Computed values

Calculations on Mn3Sn [Fm-3m] with PBEsol+DMFT (remark: not the ground state) yield a max. long-lived d moment (PM state) of 3.674 Bohr magnetons and a largest instantaneous d-shell moment m_inst of 3.801 Bohr magnetons.

Calculations on I6 Lu1 Sb1 [C2] with DD-r2SCANH yield a theoretical widest gap in the density of states around E_F of 3.619 eV and a theoretical energy of the lowest unoccupied state relative to the highest occupied state of 3.619 eV.

With PBEsol+DMFT, we obtain for a (110) slab of Mo1 Nb1 Pt4 [Pmmm] (4.5 Å thick film) a max. long-lived d moment (PM state) of 0.154 Bohr magnetons, a largest instantaneous d-shell moment m_inst of 1.820 Bohr magnetons and a quasiparticle mass renormalization of 1.079.

Calculations on Hg1 Se1 Te3 Zn3 [P3m1] with r²SCAN yield a theoretical widest gap in the density of states around E_F of 0.264 eV and a theoretical energy of the lowest unoccupied state relative to the highest occupied state of 0.264 eV.

Calculations on Ba2CuO4 [I4/mmm] with SevenNet-l3i5 (machine-learned potential) yield an atomic volume of 15.6 Å3/atom.

Calculations on Y incorporated on the Ca sublattice in Ca1 Cr1 F5 [C2/c] (1/4 substitution) with GGA-PBEsol yield a theoretical widest gap in the density of states around E_F of 0.914 eV and a theoretical energy of the lowest unoccupied state relative to the highest occupied state of 0.000 eV.

With HSE, we obtain for a (11-20) slab of C2 Ga1 Sn1 Zr4 [P-6m2] (8.3 Å thick film) a theoretical E_gap of 0.00 eV.

Calculations on a neutral Cu-on-Zr antisite defect in Au1 Cu4 Zr1 [F-43m] (24-atom cell, chemical potentials of the pure elements) with GGA-PBEsol yield a formation enthalpy of 2.56 eV.

Calculations on the (100) surface of BaCuSi [P4/nmm] (8.3 Å film) with rVV10 (remark: doubtful) yield a DOS within ~0.2 eV of E_F of 0.454 states/eV per atom.

Calculations on Au substituting for Ag in Ca2Pd3AgAs4 [P-4m2] (1 in 4) with r²SCAN yield a DOS within ~0.4 eV of E_F of 0.339 states/eV per atom.

With r²SCAN, we obtain for a (100) slab of Be1 Hg1 S3 Zn1 [Imm2] (7.4 Å thick film) a surface formation energy of 0.40 J m⁻².

With r2SCAN+D3(BJ), we obtain for rhenium ditelluride (ReTe2) [P-1] a m_e* of 0.91 m₀.

Calculations on Sb incorporated on the S sublattice in Rb2 S4 Zn3 [Ibam] (1/16 substitution) with GGA-PBEsol yield an energy of substitution of 3.00 eV.

With GGA-PBEsol, we obtain for a neutral Nb-on-vanadium antisite defect in Nb1 P1 V1 [P31m] (27-atom simulation cell) a DOS within ~0.4 eV of E_F of 0.595 states/eV per atom.

With MACE-MPA-0 (machine-learned potential), we obtain for a neutral Au-on-Sb antisite defect in Au1 C2 Sb1 Ti4 [P-6m2] (32-atom cell, chemical potentials of the pure elements) a formation enthalpy of -0.32 eV.

With MGGAC, we obtain for a sheet of PoHgSe2 [C2/m] (3 layers) a CBM depth below vacuum of 4.20 eV.

Calculations on the (100) surface of Cu8Ge [I4/mmm] (3.8 Å film) with vdW-DF3-opt1 (remark: doubtful: it includes the strain energy of another functional's geometry) yield a surface formation energy of 1.84 J m⁻².

With GGA-PBEsol, we obtain for Cd incorporated on the Ag sublattice in Ag1 Au1 F6 [P312] (1/6 substitution) an energy of substitution of -2.39 eV.

Calculations on Ga substituting for Si in SiO2 [R-3] (1 in 12) with HSE yield an a-axis lattice constant of 12.65 Å, a c-axis lattice parameter of 7.450 Å, an average distance from the dopant site to its 4 nearest neighbors of 1.810 Å and a volume change per atom of 0.300 %.

Calculations on a (11-20)-cut slab of Ba1 La3 (thickness ~11 Å, Eu replacing the outermost Ba atoms) with GGA-PBEsol yield a mean NN distance of 3.533 Å, a vertical distance between the top and bottom atoms of 10.22 Å and a nearest-neighbor distance between a substituted site and the rest of the film of 3.811 Å.

With PET-OMat-S (machine-learned potential), we obtain for Au1 In2 La3 Mg3 [P-62m] an atomic volume of 27.7 Å3/atom.

With GGA-PBEsol, we obtain for Sn incorporated on the In sublattice in Au2 In1 Mg3 [Pmc2_1] (1/4 substitution) a DOS within ~0.4 eV of E_F of 0.287 states/eV per atom.

Calculations on a neutral Pd-on-Sn antisite defect in Ag1 Pd2 Sn1 [P4/mmm] (32-atom simulation cell) with optB88-vdW yield a DOS within ~0.4 eV of E_F of 0.388 states/eV per atom.

Calculations on a neutral Se vacancy (site 1 of 3) in InGaSeTe [P3m1] (36-atom cell, from the pure elements) with PET-MAD-S 1.6+D3(BJ) (machine-learned potential) yield a formation enthalpy of 2.83 eV.